Task: estimate the rev-vdW-DF2 result for monoclinic SiSe3 (P2_1/m, No. 11).
Answer: density of states N(E) averaged over approximately EF ± 0.2 eV 0.258 states/eV per atom

Task: estimate the HSE06 result for tetragonal Hf3Ca4O10 (I4/mmm, No. 139) (on the lattice of Sr4Hf3O10).
Answer: computed energy gap 5.02 eV

Q: What does PBEsol give for tetragonal CrLi2NaO4 (I-42m, No. 121) (at 10 GPa)?
A: The atomic volume is 9.6 Å3/atom.

Task: estimate the PBEsol+DMFT result for LaNiSb (P63/mmc).
Answer: largest paramagnetic-state d-shell local moment at long times 0.027 Bohr magnetons, maximum equal-time d-shell moment 0.964 Bohr magnetons and quasiparticle mass renormalization 1.129

Q: What does PBEsol give for Sc2Ru3Co (R-3m) (+2% uniaxial strain along [0001])?
A: The magnetization M is 0.06 μ_B/atom.

Task: estimate the rev-vdW-DF2 result for orthorhombic ordered SnSe0.5Te0.5 (Pmn2_1, No. 31).
Answer: atomic volume 29.9 Å3/atom

Q: What does rSCAN give for Sc2Rh4ZnAl (P4/mmm) (remark: doubtful: it includes the strain energy of another functional's geometry)?
A: The E_f is -1.00 eV atom⁻¹.

Q: What does DD-r2SCANH give for rhombohedral ordered Hg0.5Zn0.5O (R-3m, No. 166)?
A: The computed energy gap is 2.71 eV.

Q: What does LDA give for tetragonal Zr2Hf2O (P4/mmm, No. 123)?
A: The density of states N(E) averaged over approximately EF ± 0.2 eV is 0.770 states/eV per atom, the G_Hill is 77.12 GPa, the Hill-averaged Young's modulus is 198.4 GPa, the C11 is 241.0 GPa, the C12 is 104.3 GPa and the C13 is 115.8 GPa.

Q: What does r2SCAN give for monoclinic Cd6SSe4Te (Cm, No. 8) (at 4.5 GPa)?
A: The atomic volume is 22.2 Å3/atom.

Q: What does vdW-DF2 give for orthorhombic ordered Mg0.5Hg0.5Te (Pmn2_1, No. 31) (+0.75% uniaxial strain along [010])?
A: The electron band mass is 0.06 mₑ.

Task: estimate the HSE06 result for MnFePtCo (Imm2) (-2.4% uniaxial strain along [100]) (remark: doubtful: it relaxed to a cell whose proportions differ from the given one's by over 8%).
Answer: density of states N(E) averaged over approximately EF ± 0.4 eV 0.349 states/eV per atom, largest local magnetic moment (spin contribution) 4.256 Bohr magnetons and uniaxial normal stress (compression negative) -4.129 GPa

Q: What does PBEsol give for Ca3Bi2 (R-3c)?
A: The electron band mass is 0.13 mₑ.

Q: What does r2SCAN give for rhombohedral BiOF (R-3m, No. 166) (remark: doubtful)?
A: The harmonic average of the effective mass of holes over crystal directions is 1.623 mₑ.

Task: estimate the r2SCAN result for orthorhombic Sn2Mn2Ca (Fmmm, No. 69) (on the lattice of CaAg2Sn2).
Answer: magnetization M 1.57 μ_B/atom

Task: estimate the PBEsol result for tetragonal Pd9CrTa2 (P4/mmm, No. 123).
Answer: magnetization M 0.35 μ_B/atom

Q: What does PBEsol give for orthorhombic Fe11Si (Cmmm, No. 65) (at 3 GPa)?
A: The magnetization M is 1.89 μ_B/atom.

Q: What does PBEsol give for inverse perovskite InSc3N (+1.2% biaxial strain in the (111) plane)?
A: The density of states N(E) averaged over approximately EF ± 0.2 eV is 0.476 states/eV per atom, the energy difference ΔE with respect to the unstrained lattice is 3.776 meV atom⁻¹ and the mean in-plane stress σ∥ (positive = tensile) is 2.999 GPa.

Q: What does PBEsol give for tetragonal CuRh4Mo (I422, No. 97)?
A: The spectral reflectance at 589 nm is 62.95 % and the optical extinction coefficient at a wavelength of 193 nm is 2.355.

Task: estimate the HSE06 result for tetragonal ordered Sn0.5Si6.5C (P-42m, No. 111).
Answer: density of states N(E) averaged over approximately EF ± 0.4 eV 0.042 states/eV per atom

Q: What does PBEsol give for Ti3Au2In (P4/mmm) (at 4 GPa)?
A: The density of states N(E) averaged over approximately EF ± 0.2 eV is 1.130 states/eV per atom and the spin polarization near EF is -0.44 %.

Q: What does SevenNet-0+D3(BJ) (machine-learned potential) give for orthorhombic Al2InP3 (Imm2, No. 44) (on the lattice of InAl2As3)?
A: The G_Hill is 33.94 GPa, the Hill-averaged Young's modulus is 81.13 GPa, the polycrystalline Poisson's ratio ν (Hill average) is 0.195, the longitudinal sound speed in the polycrystalline material is 5.503 km/s, the transverse acoustic velocity vT in polycrystalline form is 3.387 km/s and the ΘD (elastic) is 383.2 K.

Task: estimate the MACE-MPA-0 (machine-learned potential) result for monoclinic HgCdMg4S6 (P2/m, No. 10).
Answer: atomic volume 19.2 Å3/atom

Task: estimate the HSE06 result for monoclinic Ca2GeS4 (P2_1/m, No. 11) (-1.2% uniaxial strain along [001]).
Answer: computed energy gap 3.31 eV